paramontroseite vanadium dioxide, lead at the vanadium position, 12.5% Pb by DFT-PBEsol => mean density of states in a window of roughly ±0.4 eV centred on E_F 0.471 states/eV per atom, DOS spin polarization near E_F 68.36 %, total spin magnetic moment of the cell 5 μ_B, largest atomic spin magnetic moment 0.824 μ_B
Al4Ti2Sc (I4/mmm, #139), neutral interstitial scandium, 28-atom cell by DFT-r2SCAN => mean density of states in a window of roughly ±0.4 eV centred on E_F 0.734 states/eV per atom
NbGeTe4, neutral Ge vacancy in a sheet, 36-atom cell by DFT-r2SCAN => mean density of states in a window of roughly ±0.4 eV centred on E_F 0.347 states/eV per atom
RuTaBa2O6 (P4/mmm, #123), nitrogen at the oxygen position (next to 2 Ta), 1 in 24 by optB86b-vdW => mean density of states in a window of roughly ±0.4 eV centred on E_F 0.350 states/eV per atom, total spin magnetic moment of the cell 0.001 μ_B, largest atomic spin magnetic moment 0.000 μ_B
NbZr3C4 (Cmmm, #65) by MS-B86bl => mean density of states in a window of roughly ±0.4 eV centred on E_F 0.242 states/eV per atom
Ni3PdMn2 (P2/m, #10) by DFT-r2SCAN => mean density of states in a window of roughly ±0.4 eV centred on E_F 0.659 states/eV per atom, DOS spin polarization near E_F -27.24 %, largest atomic spin magnetic moment 3.775 μ_B
Ni6PdFe (P-6m2, #187), cobalt at the nickel position (site 1 of 2), 1 in 18 by DFT-r2SCAN => mean density of states in a window of roughly ±0.4 eV centred on E_F 0.978 states/eV per atom, DOS spin polarization near E_F -70.02 %, total spin magnetic moment of the cell 24.54 μ_B, largest atomic spin magnetic moment 3.234 μ_B
Al6Pt9Pd (Cm, #8), middle pair by r²SCAN+SOC => mean density of states in a window of roughly ±0.4 eV centred on E_F 0.288 states/eV per atom
C15 Co2Y by r²SCAN+SOC => mean density of states in a window of roughly ±0.4 eV centred on E_F 0.809 states/eV per atom, largest atomic spin magnetic moment 1.333 μ_B, maximum absolute local orbital moment 0.072 μ_B
Al5Ga3Sr2 (C222, #21), nickel at the aluminum position (site 2 of 4), 1 in 15 by DFT-PBEsol => mean density of states in a window of roughly ±0.4 eV centred on E_F 0.269 states/eV per atom
TiNb2As (I-4) by optPBE-vdW => mean density of states in a window of roughly ±0.4 eV centred on E_F 0.843 states/eV per atom
Zn3RhCa3 (P-1, #2), lanthanum at the calcium position (8-fold site), 1 in 12 by DFT-HSE06 => mean density of states in a window of roughly ±0.4 eV centred on E_F 0.495 states/eV per atom
Zn3Cu2Rh2 (R-3m, #166) by HSE03 => mean density of states in a window of roughly ±0.4 eV centred on E_F 0.364 states/eV per atom, VRH shear modulus G 43.56 GPa, VRH-averaged elastic modulus E 118.7 GPa, stiffness matrix element C11 249.7 GPa, stiffness matrix element C12 107.3 GPa, stiffness matrix element C13 88.01 GPa
Cr2Y2C3 (C2/m, #12) by DFT-HSE06 => mean density of states in a window of roughly ±0.4 eV centred on E_F 0.373 states/eV per atom
AlRu4Ti5 (P4/mmm, #123) by DFT-r2SCAN => mean density of states in a window of roughly ±0.4 eV centred on E_F 0.542 states/eV per atom
awaruite (FeNi3) by DFT-PBEsol => mean density of states in a window of roughly ±0.4 eV centred on E_F 0.869 states/eV per atom, DOS spin polarization near E_F -59.85 %, largest atomic spin magnetic moment 2.871 μ_B; vs experimental value: ordered moment 2.97 μB (Cu3Au type (L1_2), for Fe, 298 K, neutron diffraction and magnetization)
Al6Ni3Co2Rh (Amm2, #38), neutral aluminum on the nickel site (site 2 of 3), 24-atom cell by r²SCAN+rVV10 (remark: doubtful: the cells may be in different spin or electronic states, so their differences needn't come from the stated change) => mean density of states in a window of roughly ±0.4 eV centred on E_F 0.359 states/eV per atom
In2Ni8P (P4/mmm, #123), tellurium at the phosphorus position, 1 in 4 by BEEF-vdW => mean density of states in a window of roughly ±0.4 eV centred on E_F 0.812 states/eV per atom
TaAl2 (Pnma), Zr substituting for Ta, 1 in 8 by DFT-HSE06 => mean density of states in a window of roughly ±0.4 eV centred on E_F 0.302 states/eV per atom
TiTe4 (P4/mcc, #124) by WC => mean density of states in a window of roughly ±0.4 eV centred on E_F 0.324 states/eV per atom
PdSe2 (Pa-3), Mo substituting for Pd, 1 in 8 by DFT-r2SCAN => mean density of states in a window of roughly ±0.4 eV centred on E_F 0.563 states/eV per atom
Ca2Au3Zn4Al (C222) by DFT-HSE06 => mean density of states in a window of roughly ±0.4 eV centred on E_F 0.350 states/eV per atom
AlCu7 (Fm-3m, #225), lead at the aluminum position, 1 in 4 by BEEF-vdW => mean density of states in a window of roughly ±0.4 eV centred on E_F 0.285 states/eV per atom
Ti4TaRu (C2/m), Zr substituting for Ti (next to 1 Ru), 1 in 24 by DFT-HSE06 => mean density of states in a window of roughly ±0.4 eV centred on E_F 0.701 states/eV per atom